DFT results

Hf6Pt2As [No. 189]
functional: r2SCAN
ΔHf: -0.77 eV per atom

beryllium azide [No. 122]
functional: r2SCAN
ΔHf: 0.18 eV per atom

Cs2LiScBr6 [Fm-3m]
functional: r2SCAN+rVV10
ΔHf: -2.02 eV per atom

LiPdS [No. 67]
functional: r2SCAN
ΔHf: -0.74 eV per atom